According to r2SCAN with the gap of HSE06, with independent particles, Ga3Mo4Se11 in P321 has a highest principal refractive index at 1550 nm of 3.25.